Simulation summary

formula	space group	theory	atomic volume [A^3/atom]
triclinic CaMnO(SeO3)	P-1	r2SCAN+U	14.6
monoclinic Co2Mo5N8	P2/c	r²SCAN	10.2